[r²SCAN] lead sulfate [No. 88]: STH binding energy = 0.70 eV, depth of the hole polaron level = 2.15 eV
[r²SCAN] NaAlSiO4 [No. 62]: STH binding energy = 1.37 eV, depth of the hole polaron level = 3.38 eV
[r²SCAN] monoclinic CaSi2O5: STH binding energy = 1.07 eV, depth of the hole polaron level = 2.49 eV
[r²SCAN] Cs4Li3F7 [No. 150]: STH binding energy = 1.18 eV, depth of the hole polaron level = 3.90 eV